Compound & System & Theory & Remark & Al 2p3/2 core ionization energy (relative to the vacuum level of the surface with no adsorbate, calibrated using one experimental peak) [eV] \\
\hline
amorphous Al$_2$O$_3$ surface with OH at an areal density of 7.2 nm⁻² & surface Al atom (bonded to 4 O, and to N of the adsorbate; 1.7 Å below the adsorbate-free surface's top heavy atom) beside intact adsorbed SiMe2(NMe2)2, surface coverage 0.90 nm⁻² & r2SCAN ΔSCF on r2SCAN+rVV10 geometries & its lab check passed, but had no case like this; one small patch, and a learned potential made the glass; the surface is metastable, as it has a lower form; its calibration, in a metal, may not carry over & 79.96 \\